hybrid DFT (HSE06) gives a silver interstitial (Agᵢ) in magnesium aluminum oxide spinel (remark: a lower state may be missing; less sure for a partly filled d or f shell; the host's gap may be too narrow; this method missed its lab check) a (3+/2+) thermodynamic transition level above the valence band edge of 0.78 eV, a (3+/2+) thermodynamic transition level below the conduction band edge of 6.40 eV, a (2+/+) thermodynamic transition level above the valence band edge of 1.42 eV, a (2+/+) thermodynamic transition level below the conduction band edge of 5.76 eV, a (+/-) thermodynamic transition level above the valence band edge of 6.44 eV and a (+/-) thermodynamic transition level below the conduction band edge of 0.74 eV.
HISS gives the nickel-selenium pair (Niᵢ–Se_Si) in diamond cubic silicon (total magnetic moment 1 μB for q = +1 and 0 μB for q = 0) (remark: this method missed its lab check) a (+/0) thermodynamic transition level above the valence band edge of 1.08 eV and a (+/0) thermodynamic transition level below the conduction band edge of 0.34 eV.
DD-r²SCAN predicts that a vacant zinc site (Va_Zn) in zinc-blende ZnSe (net magnetization 0 μB (q = 0), 1 μB (q = -1), metastable geometry for q = -1) has a (0/-) thermodynamic transition level above the valence band edge of 0.60 eV and a (0/-) thermodynamic transition level below the conduction band edge of 2.21 eV.
hybrid DFT (HSE06) gives a carbon interstitial (Cᵢ) in Al1 Ga3 P4 (P-43m, #215) (ordered alloy) (remark: a lower state may be missing; this method missed its lab check) a (+/0) thermodynamic transition level above the valence band edge of 0.81 eV, a (+/0) thermodynamic transition level below the conduction band edge of 1.47 eV, a (0/-) thermodynamic transition level above the valence band edge of 1.42 eV and a (0/-) thermodynamic transition level below the conduction band edge of 0.87 eV.
DD-r²SCAN predicts that the vacancy-zirconium pair (Va_O–Zr_La) in hexagonal lanthana (energetically preferred configuration in each charge state) (remark: not checked against measurements) has a (3+/2+) thermodynamic transition level above the valence band edge of 4.37 eV, a linear pressure coefficient of ε(+3/+2) − E_VBM of -29 meV/GPa and a ∂(E_CBM − ε(+3/+2))/∂P of 32 meV/GPa.
DD-RSH-CAM gives substitutional phosphorus on the oxygen site (P_O) in cubic scandia (Ia-3, #206) (remark: an unsure finite-size correction; the host's gap may be too wide; this method missed its lab check) a (7+/5+) thermodynamic transition level above the valence band edge of 2.31 eV and a (7+/5+) thermodynamic transition level below the conduction band edge of 4.97 eV.
DD-RSH-CAM gives an arsenic interstitial (Asᵢ) in Al3 Ga1 P4 (P-43m, #215) (ordered alloy) (remark: a charge may not be stable; a lower state may be missing; the guest may have taken a host atom's site; this method missed its lab check) a (4+/+) thermodynamic transition level above the valence band edge of 0.20 eV and a (4+/+) thermodynamic transition level below the conduction band edge of 2.26 eV.
DFT (r2SCAN) predicts that Ge on Zr's site next to N on O's site in monoclinic ZrO2 (P21/c) (in its lowest form at each charge) (remark: its two charges lie on unlike sites or axes; not checked against measurements) has a (+/-) thermodynamic transition level above the valence band edge of 1.42 eV, a linear pressure coefficient of ε(+1/-1) − E_VBM of 9 meV/GPa and a ∂(E_CBM − ε(+1/-1))/∂P of -8 meV/GPa.
DFT (r2SCAN) predicts that substitutional rhenium on the cadmium site (Re_Cd) in zinc-blende cadmium telluride (total magnetic moment 1 μB for q = +2 and 0 μB for q = +1) (remark: this method missed its lab check) has a (2+/+) thermodynamic transition level above the valence band edge of 0.18 eV and a (2+/+) thermodynamic transition level below the conduction band edge of 1.00 eV.
hybrid DFT (HSE06) predicts that substitutional iron on the bismuth site (Fe_Bi) in rhombohedral bismuth(III) telluride (R-3m, #166) (remark: not converged with the cell's size; spin-orbit coupling matters here, and is left out; less sure for a partly filled d or f shell; this method missed its lab check) has a (0/-) thermodynamic transition level above the valence band edge of 0.03 eV and a (0/-) thermodynamic transition level below the conduction band edge of 0.83 eV.
DD-r²SCAN gives Zn on Ga's site next to a vacancy of Ga in InGaZnO4 (P2/m) (with its cations ordered, net spin 3 μB at charge +1 and 2 μB at charge 0, in a metastable form at charge +1) (remark: the same atoms are lower as another defect) a (+/0) thermodynamic transition level above the valence band edge of 1.05 eV and a (+/0) thermodynamic transition level below the conduction band edge of 3.04 eV.
r²SCAN+rVV10 + SOC gives adjacent substitutional niobium (on the tungsten site) and carbon (on the sulfur site) in free-standing monolayer 2H-WS₂ (remark: such values missed their lab check) a (+/0) thermodynamic transition level above the valence band edge of -0.36 eV, a (+/0) thermodynamic transition level below the conduction band edge of 2.07 eV, a charge-state transition energy E(+1/0) on the absolute vacuum scale of -6.08 eV, a (0/-) thermodynamic transition level above the valence band edge of 0.50 eV, a (0/-) thermodynamic transition level below the conduction band edge of 1.21 eV and a charge-state transition energy E(0/-1) on the absolute vacuum scale of -5.22 eV.
hybrid DFT (HSE06) gives substitutional arsenic on the oxygen site (As_O) in tungsten(VI) oxide (P2₁/c, #14) (4e position, CN = 2 (W), average neighbour distance 1.91 Å) (remark: a lower state may be missing; an unsure finite-size correction; the host's gap is unsure; not checked against measurements) a (7+/5+) thermodynamic transition level above the valence band edge of 1.62 eV and a (7+/5+) thermodynamic transition level below the conduction band edge of 1.54 eV.
HISS predicts that substitutional carbon on the oxygen site (C_O) in polar orthorhombic hafnia (Pca2₁, #29) (4-fold Hf-coordinated O site, mean distance 2.18 Å, total magnetic moment 0 μB for q = +2 and 1 μB for q = +1, metastable configuration for q = +1) (remark: it has rearranged away from the named sites; this method missed its lab check) has a (2+/+) thermodynamic transition level above the valence band edge of 5.20 eV and a (2+/+) thermodynamic transition level below the conduction band edge of 1.77 eV.
DD-r²SCAN gives the germanium-chlorine pair (Ge_Al–Cl_O) in alpha-aluminum oxide (R-3c, #167) (energetically preferred configuration in each charge state) (remark: not checked against measurements) a (-/2-) thermodynamic transition level above the valence band edge of 8.88 eV, a linear pressure coefficient of ε(-1/-2) − E_VBM of 32 meV/GPa and a ∂(E_CBM − ε(-1/-2))/∂P of 18 meV/GPa.
r²SCAN+rVV10 + SOC predicts that a vacancy of B beside O on N's site in free-standing monolayer h-BN (remark: such values missed their lab check) has a (0/-) thermodynamic transition level above the valence band edge of 2.35 eV and a charge-state transition energy E(0/-1) on the absolute vacuum scale of -3.69 eV.
hybrid DFT (HSE06) predicts that substitutional iron on the zinc site (Fe_Zn) in S3 Se1 Zn4 (P-43m, #215) (ordered alloy) (remark: less sure for a partly filled d or f shell; the host's gap may be too narrow; this method missed its lab check) has a (+/0) thermodynamic transition level above the valence band edge of 0.56 eV and a (+/0) thermodynamic transition level below the conduction band edge of 2.48 eV.
DD-RSH-CAM gives substitutional gallium on the carbon site (Ga_C) in silicon carbodiimide nitride (Aea2, #41) (remark: the carriers may be the host's own; a charge may not be stable; this method missed its lab check) a (-/3-) thermodynamic transition level above the valence band edge of 5.73 eV and a (-/3-) thermodynamic transition level below the conduction band edge of 1.73 eV.
hybrid DFT (HSE06) gives the carbon-boron pair (C_Si–B_Si) in beta-silicon nitride (net magnetization 1 μB (q = 0), 0 μB (q = -1), metastable geometry for q = 0) (remark: the pair isn't bound at some charges) a (0/-) thermodynamic transition level above the valence band edge of 0.82 eV and a (0/-) thermodynamic transition level below the conduction band edge of 4.95 eV.
DFT (r2SCAN) predicts that substitutional iridium on the gallium site (Ir_Ga) in zinc-blende gallium(III) phosphide (F-43m, #216) (net magnetization 0 μB (q = 0), 1 μB (q = -1), metastable geometry for q = -1) (remark: the spin is unsure; this method missed its lab check) has a (0/-) thermodynamic transition level above the valence band edge of 1.03 eV and a (0/-) thermodynamic transition level below the conduction band edge of 0.82 eV.
DFT (r2SCAN) predicts that the nitrogen-tin pair (Nᵢ–Sn_Ga) in hexagonal gallium(III) nitride (energetically preferred configuration in each charge state) (remark: the pair may not be bound; not checked against measurements) has a (+/0) thermodynamic transition level above the valence band edge of 1.24 eV, a linear pressure coefficient of ε(+1/0) − E_VBM of -18 meV/GPa and a ∂(E_CBM − ε(+1/0))/∂P of 53 meV/GPa.
DD-r²SCAN predicts that substitutional selenium on the oxygen site (Se_O) in bixbyite indium(III) oxide (Ia-3, #206) (total magnetic moment 1 μB for q = +1 and 0 μB for q = 0) (remark: one charge is never the lowest (negative U)) has a (+/0) thermodynamic transition level above the valence band edge of 1.80 eV and a (+/0) thermodynamic transition level below the conduction band edge of 1.72 eV.
G0W0 from r²SCAN + r²SCAN relaxation energies gives Ag on Al's site in luzonite Ga3AlAs4 (P-43m) (an ordered alloy) (remark: less sure for a partly filled d or f shell; not converged with the cell's size; not checked against measurements) a (-/2-) thermodynamic transition level above the valence band edge of 0.86 eV.
DFT (r2SCAN) gives the potassium-carbon pair (Kᵢ–C_O) in α-quartz silicon dioxide (net magnetization 2 μB (q = +1), 1 μB (q = 0), metastable geometry for q = 0) (remark: this method missed its lab check) a (+/0) thermodynamic transition level above the valence band edge of 3.25 eV and a (+/0) thermodynamic transition level below the conduction band edge of 3.36 eV.
DD-RSH-CAM predicts that a palladium interstitial (Pdᵢ) in CuAu-ordered GaAlAs₂ (ordered alloy) (remark: a lower state may be missing; less sure for a partly filled d or f shell; this method missed its lab check) has a (+/0) thermodynamic transition level above the valence band edge of 0.18 eV and a (+/0) thermodynamic transition level below the conduction band edge of 1.84 eV.
DD-RSH-CAM predicts that substitutional strontium on the indium site (Sr_In) in wurtzite indium(III) nitride (remark: an unsure finite-size correction; this method missed its lab check) has a (+/0) thermodynamic transition level above the valence band edge of 0.30 eV and a (+/0) thermodynamic transition level below the conduction band edge of 0.38 eV.
DD-r²SCAN predicts that an aluminum self-interstitial (Alᵢ) in wurtzite aluminum nitride (net magnetization 0 μB (q = +3), 1 μB (q = +2), metastable geometry for q = +2) (remark: one charge is never the lowest (negative U)) has a (3+/2+) thermodynamic transition level above the valence band edge of 4.25 eV and a (3+/2+) thermodynamic transition level below the conduction band edge of 2.40 eV.
hybrid DFT (HSE06) gives Pt on Be's site in wurtzite BeO (P63mc) (remark: spin-orbit coupling matters here, and is left out; less sure for a partly filled d or f shell; the host's gap may be too narrow) a (2+/+) thermodynamic transition level above the valence band edge of 1.72 eV, a (2+/+) thermodynamic transition level below the conduction band edge of 7.84 eV, a (+/0) thermodynamic transition level above the valence band edge of 3.36 eV, a (+/0) thermodynamic transition level below the conduction band edge of 6.21 eV, a (0/-) thermodynamic transition level above the valence band edge of 4.61 eV and a (0/-) thermodynamic transition level below the conduction band edge of 4.95 eV.
G0W0 from r²SCAN + r²SCAN relaxation energies predicts that a tantalum interstitial (Taᵢ) in Mg1 Se4 Zn3 (P-43m, #215) (ordered alloy) (remark: a lower state may be missing; spin-orbit coupling matters here, and is left out; less sure for a partly filled d or f shell; a charge may not be stable; an unsure finite-size correction; the host's gap may be too narrow; not converged with the cell's size; not checked against measurements) has a (5+/4+) thermodynamic transition level above the valence band edge of 0.32 eV.
hybrid DFT (HSE06) predicts that substitutional tungsten on the titanium site (W_Ti) in rutile (titania) (total magnetic moment 0 μB for q = +2 and 1 μB for q = +1) (remark: depends on the cell's size) has a (2+/+) thermodynamic transition level above the valence band edge of 3.06 eV and a (2+/+) thermodynamic transition level below the conduction band edge of 0.36 eV.
hybrid DFT (HSE06) predicts that substitutional copper on the indium site (Cu_In) in zinc-blende indium(III) phosphide (total magnetic moment 1 μB for q = -1 and 0 μB for q = -2) has a (-/2-) thermodynamic transition level above the valence band edge of 0.67 eV and a (-/2-) thermodynamic transition level below the conduction band edge of 0.68 eV.
r²SCAN with HSE06 band edges + a polaron self-interaction correction gives substitutional gadolinium on the zirconium site (Gd_Zr) in HZO (P2₁, #4) (ordered alloy) (remark: the carriers may be the host's own; a charge may not be stable; the host's gap may be too narrow; the carriers probably lie mostly on the host's atoms; this method missed its lab check; 4f levels left out) a (+/0) thermodynamic transition level above the valence band edge of 0.67 eV.